We ran ωB97M-V/SMD//B3LYP-D4 on the second intermediate in the aqueous cleavage of the Hf-N bond of Hf(OH)3-NHHf(OH)3 (a cluster model of the oxidised surface of a nitride of Hf) by H3PO4 (3 further explicit waters, etchant at 1 mol/L, a path on which the metal first binds the new group; at this point: with the bond whole and a new group other than water on the metal) and found that its Wiberg index of the scissile Hf–N bond to the leaving group is 0.54, its IAO atomic charge at the Hf centre is 1.71 e and its q_IAO(leaving N) is -0.97 e.